First-principles data

crystal & symmetry & case & theory & result \\
\hline
(1 1 0)-oriented Ti$_3$Au$_5$ surface & P4/mmm, no. 123 & 7.2 Å thick & PBEsol & electronic density of states near the Fermi level (within about 0.2 eV) 0.951 states/eV per atom; spin polarization ratio near the Fermi energy 12.06 %; largest single-site spin moment (m$_{max}$) 0.686 μB \\
(1 0 0)-oriented MoAl$_4$ surface & I4/m, no. 87 & 16.4 Å thick & r²SCAN & electronic density of states near the Fermi level (within about 0.2 eV) 0.475 states/eV per atom \\
(1 1 0)-oriented Fe$_3$Co$_2$Pt$_4$Ni surface & Pmm2, no. 25 & 6.4 Å thick & HSE12s & electronic density of states near the Fermi level (within about 0.2 eV) 0.288 states/eV per atom; spin polarization ratio near the Fermi energy -8.70 %; largest single-site spin moment (m$_{max}$) 3.671 μB \\
Ni4Zn3Ge & I4/mmm & - & PBEsol & electronic density of states near the Fermi level (within about 0.2 eV) 0.551 states/eV per atom \\